CCSD(T)//PBE0-D3(BJ) run on gas-phase reaction La(NEtMe)3 → La(NHMe)(NEtMe)2 + C2H4 (remark: not checked against measurements) finished: reaction enthalpy at 298 K = 79.5 kJ mol⁻¹
ωB97M(2)//PBE0-D3(BJ) run on gas-phase reaction Nb(NtBu)(NEt2)3 + HF → Nb(NtBu)F(NEt2)2 + HNEt2 (remark: not checked against measurements; the reactants first form a complex; the barrier from the reactants' complex may be much higher) finished: enthalpy of activation at 298 K (one step, relative to separated reactants) = -38.4 kJ mol⁻¹
RPBE molecular dynamics run on clean Pt(111), one impact of a neutral 6.8 eV Xe atom, 45° off normal, 0 K slab, initial line of flight 0.88 and 1.29 Å from two outermost-layer Pt atoms (remark: not checked against measurements; one trajectory, not a mean) finished: substrate broken-bond count (final state) = 0.00
r2SCAN+rVV10 with HSE06 band edges run on InP, Al interstitial (remark: a lower state may be missing; an unsure finite-size correction) finished: ZPL position for hole capture by a center of charge +2 = 0.73 eV, reorganisation energy λ for hole capture by a centre of charge +2 = 0.18 eV, ⟨ħω⟩ (h⁺ capture, initial q = +2) = 27 meV, lower bound on the Huang–Rhys factor S for hole capture in charge state +2 = 6.7, classical barrier for nonradiative hole capture in charge state +2 = 0.42 eV, spectral width of the emission at T = 300 K (h⁺ capture, initial q = +2) = 0.24 eV
rev-vdW-DF2 run on outward diffusion of C at the Ta(110) surface, 1.6 C atoms/nm², from its most stable site 2.15 to 4.3 Å deep to that up to 2.15 Å deep finished: overall activation barrier Ea (not ZPE-corrected) = 1.94 eV, change in the energy barrier on including zero-point energy = -0.04 eV, frequency prefactor evaluated at 300 °C = 9.1e+12 s⁻¹
HSE06 on r2SCAN geometries run on SiC [P63mc], B on Si's site at the Si core of the basal 30° Shockley partial, 4H polytype, Burgers vector 1/3⟨1-100⟩, line along ⟨11-20⟩, glide plane (0001), core structure: glide set, with its core atoms paired along the line, one defect per 12.3 Å of line (remark: the same calculation in r2SCAN missed its lab check in Si) finished: Eb to the dislocation (Eb > 0 attractive), EF at midgap, q_core = +1, q_bulk = -1 = 1.23 eV, dislocation binding energy of the defect with charge 0, positive if attractive = 2.39 eV, dislocation binding energy of the defect with charge -1, positive if attractive = 0.72 eV
HSE06 ΔSCF on r2SCAN+rVV10 geometries run on β-Si₃N₄(0001) termination carrying 6.0 NH₂ + 6.0 NH per nm², I atom (in HfI3; bonded to Hf; accepting an H bond from N; one of 3 alike) of the adsorbed product of the step N-H* + HfI4 → N-HfI3* + HI, at a coverage of 0.67/nm² (remark: not checked against measurements; the product may have lower forms) finished: ΔEB(I 3d5/2) relative to Hf-bonded I in HfI₄ gas = -3.93 eV
ωB97M-V/SMD//B3LYP-D4 with no outer waters run on aqueous [Ti(C4H5NO4)(OH)2(H2O)], distorted octahedral, singlet, ligand bound by 1 amine N and 2 carboxyl O; ligand, in any protonation state: iminodiacetate finished: HOMO energy = -10.278 eV, E_LUMO (possibly a diffuse state) = 0.121 eV, solvation energy from a continuum solvent model = -187.5 kJ mol⁻¹, total dipole moment = 16.22 D
transition-state theory on rev-vdW-DF2//r2SCAN+rVV10 run on clean Mo(110), bis(diethylamino)silane adsorbed on a full inhibitor layer of (dimethylamino)trimethylsilane (bound by SiMe3(NMe2) → SiC5H14N* + ½ H2; 2.0 per nm²), less one molecule per cell,, 1.54 nm² slab cell, gas phase at 10 Pa (remark: not checked against measurements; with estimated vibrations) finished: log10 of the equilibrium fractional coverage by the intact molecule at 250 °C, ignoring reactions = 0.0
ωB97M-V//ωB97X-D3(BJ) run on gaseous WF3⁺, cation of: tungsten trifluoride (remark: a ground state's spin is unsure; spin-contaminated) finished: ground-state spin multiplicity (2S + 1) = 1
rev-vdW-DF2//r2SCAN+rVV10 run on clean W(110), reaction [C2H3O2]* + Hf(NMe2)4 → NMe2* + [C2H3O2]Hf(NMe2)3* (Hf(NMe2)4 = tetrakis(dimethylamido)hafnium) at a full inhibitor layer of acetic acid (bound by AcOH → C2H3O2* + ½ H2; 7.4 per nm²), less one molecule per cell,, lateral cell area: 1.48 nm² (remark: not checked against measurements; from a constrained structure, not a true saddle) finished: transition-state level, with the zero of energy at the separated reactants = 4.98 eV, activation barrier relative to the adsorbed state = 5.42 eV
CCSD(T)//ωB97X-D3(BJ) run on gaseous GaH, name: gallium monohydride (remark: not checked against measurements; more diffuse functions might bind the anion more) finished: adiabatic electron affinity (AEA) = 0.11 eV, anion vertical electron detachment energy (VEDE) = 0.11 eV
r2SCAN+rVV10 run on fluorinated (1̄11) surface of monoclinic HfO₂ with 18.3 F atoms per nm², reaction Hf* + 4 F* + NH3(g) → Hf vacancy + HfF4(NH3)(g) at a top Hf atom (originally bonded to already come out onto the surface, 6.3 Å from its site, and has 6 F), after surface restructuring, in a cell of 1.31 nm² (remark: not checked against measurements; the surface has many rebuilt forms, and lower ones may exist; the surface is metastable, as it has a lower form) finished: overall reaction energy per atom removed = 1.73 eV
r2SCAN run on amorphous mixed oxide of indium, gallium and zinc in the atomic proportions 5:1:6, In atom (neighbours O at 2.13, 2.18, 2.19, 2.21 and 2.34 Å; H at 2.01 Å; nearest metal Zn at 3.12 Å; 2.01 Å from the defect) at an O vacancy holding two H (charge 0; as two H on metals; the missing O was bonded to 3 In; nearest metals In at 2.0 Å, In at 2.4 Å, In at 2.5 Å, In at 2.6 Å and In at 3.1 Å) (remark: such values missed their lab check, which had only other elements; a learned potential made the glass; includes a lasting rearrangement of the glass) finished: indium-115 quadrupolar coupling C_Q = -145 MHz, EFG tensor asymmetry = 0.59
rev-vdW-DF2 run on C [P63/mmc], graphitic structure, in tension along [0001], other stresses relaxed (remark: the same calculation in r2SCAN+rVV10 missed its lab check) finished: ideal tensile strength (ITS, first local maximum in true stress) = 2.21 GPa
transition-state theory on r2SCAN-D4//PBE0-D3(BJ) with Lindemann falloff run on gas-phase reaction Hf(N(CH3)2)4 → HfH(N(CH3)2)3 + CH3NCH2 (remark: the same calculation in ωB97M-V missed its lab check on main-group rates; the saddle lies below the separated products) finished: log10 of the rate coefficient in s⁻¹ at 300 °C with N₂ as bath gas at 100 Pa = -3.3
RPBE on r2SCAN geometries run on WC [P-6m2], Li migration by the interstitial mechanism (remark: not checked against measurements) finished: in-plane migration barrier, (001) plane = 4.94 eV, upper bound on the migration barrier for three-dimensional diffusion = 5.48 eV, dissolution energy of Li at the rate-limiting saddle point (reference: bulk lithium) = 7.61 eV
optB88-vdW//r2SCAN+rVV10 run on bare Cu(111), RuO4 adsorbed, 0.88 nm² cell (remark: not checked against measurements) finished: E_ads of the molecule (negative = bound) = -2.70 eV
r2SCAN on HSE06 geometries run on Si, Sn at a substitutional site neighboring a N interstitial, charge 0, spin 1/2, about Cs symmetry, nucleus: Sn with 4 Si at 2.55 to 2.64 Å, part of the defect, 3.22 Å from the atom with the most spin (remark: sensitive to the k-mesh) finished: net spin within the atom's Voronoi cell = 0.027 electrons
r2SCAN+rVV10 run on pre-fluorinated monoclinic ZrO₂(1̄11) (rearranged, F-bearing) that has lost 4.5 O/nm² and gained 2 F in place of each lost atom, lateral cell area of 1.33 nm² (remark: a rebuilt layer, which a real surface needn't reach) finished: pre-modification mean Bader charge of surface Zr that becomes bonded to 1 added F = 2.71 e, Q_Bader (mean, after modification) of surface Zr bonded to 1 added F = 2.73 e, pre-modification mean length of intact back-bonds to F and O at surface Zr sites that receive 1 added F = 2.159 Å, mean bond distance ⟨r⟩ after surface treatment for the surviving backbonds to F and O of a surface Zr atom with 1 newly attached F = 2.137 Å
LDA run on CaTiO₃ (perovskite), coherent (001) film in the Pm phase at -3% in-plane strain, pseudocubic axes chosen so that a ≤ b (remark: not checked against measurements) finished: a = 3.654 Å, lattice parameter b = 3.654 Å, lattice constant c = 3.885 Å, cell volume divided by the number of formula units = 51.85 Å^3, average cation–anion–cation bond angle between linked octahedra = 151.4 degrees, max. cell-angle deviation from 90° = 1.1 degrees
r2SCAN+rVV10//rev-vdW-DF2 run on the reaction (Cp)* → cyclo[CCHCHCHCH]* + H* on Al/Ir-terminated IrAl(110) (remark: the same calculation in rev-vdW-DF2 missed its lab check) finished: reaction barrier measured from the adsorbed reactant = 0.91 eV
HSE06 ΔSCF on r2SCAN geometries run on amorphous mixed oxide of indium, gallium and zinc in the atomic proportions 5:1:3, In atom (neighbours O at 2.11, 2.14, 2.19, 2.19, 2.23 and 2.35 Å; nearest metal Ga at 3.03 Å), quenched, defect-free, sample ID 1 (remark: not checked against measurements; a learned potential made the glass) finished: ΔBE(In 3d) relative to the In mean in the defect-free film = -0.10 eV
transition-state theory on rev-vdW-DF2//r2SCAN+rVV10 run on clean Ru(0001), reaction Hf(MeCp)2Me(OMe) → Hf(MeCp)2(OMe)* + Me* (Hf(MeCp)2Me(OMe) = methoxo(methyl)bis(methylcyclopentadienyl)hafnium) at a full inhibitor layer of acetic acid (bound by AcOH → C2H3O2* + ½ H2; 7.6 per nm²), less one molecule per cell,, 1.57 nm² slab cell, gas phase at 10 Pa (remark: not checked against measurements; a surface atom is drawn up, over an unknown barrier; from a constrained structure, not a true saddle; the inhibitors move aside, over an unknown barrier; with estimated vibrations) finished: log10[k(250 °C)/s⁻¹] for the adsorbed precursor state reacting = -32.8